According to r²SCAN+rVV10, Br6LiRb2Rh in P-3m1 has a volume of 28.8 Å³ per atom.

According to r²SCAN, Fe5GaSn2 in Cmmm has a density of states within about 0.4 eV of the Fermi level of 0.650 states/eV per atom, a spin polarisation near the Fermi level of -62.32 % and a largest spin moment on one atom of 2.774 μB.

According to v2-sregTM, a sheet of beta-CuI in P-3m1 (2-layer) has an electron affinity of 2.81 eV. Experiment gives CuI (F-43m) an electron affinity of 3 eV.

At the r²SCAN+D3(BJ) level, HfMo2S6 in P-31m shows a density of states within about 0.4 eV of the Fermi level of 0.514 states/eV per atom.

At the r²SCAN level, MoSi4Ti(110) surface in C2/m (film 10.1 angstroms in thickness) shows a mean distance to the nearest neighbour of 2.450 Å, a distance between the film's outermost nuclei of 8.979 Å and a shortest distance between two atoms of 2.367 Å.

According to PBE0@PBE, HfO8Zr3 in Pmm2 has a calculated widest gap near the Fermi level of 6.877 eV and a calculated gap between filled and empty levels of 6.877 eV.

According to GGA-PBEsol, Al2NSc6 in Fm-3m has a volume of 18.8 Å³ per atom.

At the HSE level, perovskite GeO3Zn(100) surface in Pnma (film 7.6 angstroms in thickness) shows a surface energy of 1.03 J/m².